Computed values

MoO3 [I23], temperature: 900, bands: hse06, carriers: electrons, doping: 19 by strained cells' stresses (r²SCAN) -> longitudinal elastic constant c_l (input to AMSET) 84 GPa
thallium indium diselenide (TlInSe2) [R3m], temperature: 300, bands: hse06, carriers: electrons, doping: 19 by strained cells' stresses (r²SCAN) -> longitudinal elastic constant c_l (input to AMSET) 72 GPa
indium(III) sulfide (In2S3) [R3m], temperature: 300, bands: hse06, carriers: electrons, doping: 19 by strained cells' stresses (r²SCAN) -> longitudinal elastic constant c_l (input to AMSET) 49 GPa
Zn11SiSb9As [P1], temperature: 600, bands: hse06, carriers: holes, doping: 19 by strained cells' stresses (r²SCAN) -> longitudinal elastic constant c_l (input to AMSET) 108 GPa
KAlSb4 [Pnma], temperature: 600, bands: hse06, carriers: electrons, doping: 19 by strained cells' stresses (r²SCAN+rVV10) -> longitudinal elastic constant c_l (input to AMSET) 50 GPa
AgBeAuSiTe4 [I-4], temperature: 600, bands: hse06, carriers: electrons, doping: 19 by strained cells' stresses (r²SCAN) -> longitudinal elastic constant c_l (input to AMSET) 84 GPa
Pd3As2Se4 [C2/c], temperature: 600, bands: hse06, carriers: electrons, doping: 19 by strained cells' stresses (r²SCAN+rVV10) -> longitudinal elastic constant c_l (input to AMSET) 90 GPa
ZnCaSbBr [P-3m1], temperature: 900, bands: hse06, carriers: electrons, doping: 19 by strained cells' stresses (r²SCAN) -> longitudinal elastic constant c_l (input to AMSET) 34 GPa
K2Zn3Sn2Sb6 [I-43m], temperature: 600, bands: hse06, carriers: holes, doping: 19 by strained cells' stresses (r²SCAN) -> longitudinal elastic constant c_l (input to AMSET) 70 GPa
TaNaSe2 [P63/mmc], temperature: 300, bands: hse06, carriers: holes, doping: 19 by strained cells' stresses (r²SCAN) -> longitudinal elastic constant c_l (input to AMSET) 135 GPa
ScSbTe3 [R3m], temperature: 300, bands: hse06, carriers: holes, doping: 19 by strained cells' stresses (r²SCAN) -> longitudinal elastic constant c_l (input to AMSET) 47 GPa
ScYTe3Se [P-1], temperature: 600, bands: hse06, carriers: electrons, doping: 19 by strained cells' stresses (r²SCAN) -> longitudinal elastic constant c_l (input to AMSET) 68 GPa